Calculated properties

We ran HSE06 + SOC on mobile electrons in tin sulfide (SnS2) (R-3m) and found that its Seebeck coefficient at 900 K (doping 1e+18 per cm³) is -693 μV/K, its Seebeck coefficient at 900 K (doping 1e+19 per cm³) is -494 μV/K, its Seebeck coefficient at 900 K (doping 1e+20 per cm³) is -298 μV/K and its Seebeck coefficient at 900 K (doping 1e+21 per cm³) is -120 μV/K.